DFT results

| Crystal | Space group | Case | Theory | Remark | Result |
|---|---|---|---|---|---|
| Pd2Fe2Cr | Fmmm, #69 | - | PBEsol+DMFT | - | maximum long-time d-shell magnetic moment in the paramagnetic phase 1.633 Bohr magnetons; max. d-shell μ_inst 2.316 Bohr magnetons; quasiparticle mass enhancement 3.010 |
| copper(II) metasilicate | Pmma, #51 | under uniaxial strain of -1.5% in the [010] direction | PBEsol+DMFT | not the ground state | maximum long-time d-shell magnetic moment in the paramagnetic phase 0.853 Bohr magnetons; max. d-shell μ_inst 0.935 Bohr magnetons |